DFT results

PBEsol gives Sr2CaPb3O9 in Cmmm, #65 (remark: doubtful) a DOS near EF (about ±0.4 eV) of 0.059 states/eV per atom. AM05 gives Ti4Ni3P8 in P-4m2, #115 a DOS near EF (about ±0.4 eV) of 0.461 states/eV per atom. LDA predicts that Mn5Si3 in P63/mcm, #193 (ε_[11-20] = -1%, uniaxial) has a DOS near EF (about ±0.4 eV) of 1.112 states/eV per atom, an E(ε) − E(0) of 1.545 meV atom⁻¹ and a uniaxial stress (tension positive) of -4.409 GPa. GFN1-xTB (tight binding) predicts that GaB5N3P3 in Amm2, #38 (at a pressure of 1.5 GPa) has a DOS near EF (about ±0.4 eV) of 0.047 states/eV per atom.